{"compound": "MnAlO3", "space_group": "R-3", "method": "r²SCAN-L", "remark": "not the ground state", "computed electronic band gap [eV]": 0.00}
{"compound": "ε-CW2", "system": "+1.6% axial strain along [0001] at fixed cross-section", "method": "GGA-PBEsol", "computed electronic band gap [eV]": 0.00, "experiment": "unstrained CW2 (hexagonal): band gap = 0 eV (a metal, no gap)"}
{"compound": "C7H5Br2NO2", "space_group": "P-1, No. 2", "system": "uniaxial strain ε = +2% along [010]", "method": "HSE06+D3(BJ)", "computed electronic band gap [eV]": 3.68}
{"compound": "ClHOSr", "space_group": "P63mc, No. 186", "system": "+2.25% (11-20) biaxial strain, out-of-plane dimension fixed", "method": "sX-LDA", "computed electronic band gap [eV]": 5.80}
{"compound": "Al6Ba4O12Te", "space_group": "I-43m, No. 217", "method": "WC", "computed electronic band gap [eV]": 2.65}
{"compound": "Bi3In3SeTe5", "space_group": "Cm, No. 8", "method": "HSE", "computed electronic band gap [eV]": 0.56}
{"compound": "Y2AsBi", "space_group": "P4/mmm", "method": "HSE", "computed electronic band gap [eV]": 0.00}
{"compound": "Ba4Se10Ti3", "space_group": "I4/mmm, No. 139", "system": "lattice fixed to that of Ba4Zr3Se10", "method": "GGA-PBEsol", "computed electronic band gap [eV]": 0.00}
{"compound": "Ag5AuSn6", "space_group": "P-3m1, No. 164", "system": "lattice fixed to that of AuCu5Sn6", "method": "GGA-PBEsol", "computed electronic band gap [eV]": 0.00}
{"compound": "C10H7F2N3O", "space_group": "P-1, No. 2", "system": "under 1.5 GPa", "method": "r²SCAN+rVV10", "computed electronic band gap [eV]": 3.21}
{"compound": "NiV", "space_group": "P4/mmm, No. 123", "method": "HISS", "computed electronic band gap [eV]": 0.00}
{"compound": "CCo2MgRu", "space_group": "P4/mmm, No. 123", "system": "(001) biaxial strain, ε = -1.5%", "method": "r²SCAN", "computed electronic band gap [eV]": 0.00}
{"compound": "ordered WGe0.75Si1.25", "space_group": "Cm, No. 8", "system": "+3.6% (010) biaxial strain, out-of-plane dimension fixed", "method": "DFT-LDA", "computed electronic band gap [eV]": 0.00}
{"compound": "BeCd3Mg2Te6", "space_group": "P3m1, No. 156", "method": "r²SCANh", "computed electronic band gap [eV]": 2.13}
{"compound": "CIn2Mo2", "space_group": "P63/mmc, No. 194", "system": "(0001) biaxial strain, ε = +1%", "method": "DFT-LDA", "computed electronic band gap [eV]": 0.00}
{"compound": "C2N2TaW3", "space_group": "Cm, No. 8", "method": "SCAN", "computed electronic band gap [eV]": 0.00}